DFT results

| Compound | Space group | Functional | Formation energy per atom [eV/atom] |
|---|---|---|---|
| AlBPSb | P3m1, #156 | LAK | -0.1 |